{"formula": "monoclinic Ag₂ZnSiTeS₃", "sg": "Cm, No. 8", "xc": "DFT-r2SCAN", "shear modulus G [GPa]": 19, "E [GPa]": 53}
{"formula": "alpha-titanium carbosilicide", "xc": "DFT-r2SCAN", "shear modulus G [GPa]": 149, "E [GPa]": 356, "measured": "shear modulus = 143.8 GPa (polycrystal, 298 K, resonant ultrasound spectroscopy), Young's modulus = 325 GPa"}